- hexagonal BaRuO$_{3}$ (space group P6$_{3}$/mmc): r2SCAN meta-GGA E$_{f}$ -2.02 eV per atom
- orthorhombic BiMoO$_{4}$Cl(010) (space group Pca2$_{1}$): band alignment in G0W0 (on r2SCAN's bands) G0W0 ionization potential 9.24 eV, EA (G0W0, most stable surface) 5.36 eV
- tetragonal MgAl$_{2}$SiN$_{4}$(110) (space group I$\bar{4}$2m): r2SCAN meta-GGA surface energy γ 2.37 J/m2
- Bi3InO6 (space group Ia-3): HSE06 hybrid DFT theoretical lowest direct bandgap 3.41 eV
- tetragonal PdCr$_{2}$O$_{6}$(101) (space group P4$_{2}$/mnm): r2SCAN meta-GGA surface energy γ 0.60 J/m2
- tetragonal CaIrZn$_{3}$ (space group P4/nmm): r2SCAN meta-GGA density ρ 7.40 g/cm^3, energy relative to the most stable decomposition products 40 meV/atom, crystal binding energy relative to isolated atoms 3.08 eV per atom, DOS at the Fermi level 0.42 per eV per atom
- monoclinic Co$_{4}$GeP$_{3}$(001) (space group P2$_{1}$/m): r2SCAN meta-GGA adsorption energy of the undissociated H$_{2}$ molecule with the r²SCAN meta-GGA -0.36 eV
- tetragonal Ti$_{6}$TaZn$_{3}$Ga$_{18}$ (space group P4mm): RPBE (remark: −0.31 eV on another face) H adsorption energy (RPBE) 0.14 eV
- tetragonal CaEr$_{3}$Co$_{7}$Si$_{7}$ (space group P4/nmm): r2SCAN meta-GGA E$_{f}$ -0.73 eV per atom
- trigonal AlSCl (space group P$\bar{3}$m1): optB86b-vdW density ρ 2.24 g/cm^3, energy relative to the most stable decomposition products 38 meV/atom; vs measured: AlSCl (orthorhombic): density 1.87 g/cm³
- SrNiO3 (space group Pnma): r2SCAN+U volume per atom 12.0 Å3/atom
- tetragonal CuAlTe$_{2}$ (space group P$\bar{4}$m2): r2SCAN+rVV10 volume per atom 27.0 Å3/atom